First-principles data

formula; space group; case; theory; surface energy per unit area [J/m^2]
CuZrP2; P4/nmm; (100) surface, 7.1 Å film; PBEsol; 1.6